Calculated properties

YLuH$_2$ClI$_3$ (space group P3m1), 1/1 superlattice
functional: optB88-vdW
effective mass of electrons: 1.14 m_0

scheelite-type BaWO$_4$ (space group I4$_1$/a)
functional: GGA-PBEsol
volume: 16.5 Å³ per atom

MoCo$_3$Ni$_4$ (space group I4/mmm)
functional: EAM (force field)
G$_{Hill}$: 49.66 GPa
Hill Young's modulus E$_H$: 135.2 GPa
C$_{11}$: 178.9 GPa
C$_{12}$: 158.6 GPa
C$_{13}$: 150.3 GPa
C$_{33}$: 182.2 GPa

V$_2$Ru$_3$Ir$_3$ (space group R-3m), 1/1 superlattice
functional: SOGGA
formation energy per atom: -0.32 eV per atom

BaPdAgSb$_2$ (space group P4/nmm)
functional: GGA-PBEsol
formation energy per atom: -0.72 eV per atom

ZrTiTe$_2$ (space group P-6m2), 1/1 superlattice
functional: PET-MAD-S 1.6 (machine-learned potential)
volume: 22.9 Å³ per atom

LiLa$_2$AuO$_2$S$_2$ (space group P-4m2)
functional: GGA-PBEsol
hole effective mass (harmonic mean over directions): 0.580 m_0

BaSrO$_2$ (space group P-6m2), 1/1 superlattice
functional: DFT-LDA
G$_{Hill}$: 41.67 GPa
Hill Young's modulus E$_H$: 108.6 GPa
ν$_{VRH}$: 0.303
longitudinal wave velocity of the polycrystalline aggregate: 4.936 km s⁻¹
transverse elastic wave velocity in the polycrystal: 2.624 km s⁻¹
elastic-constant Debye temperature T$_D$: 335.4 K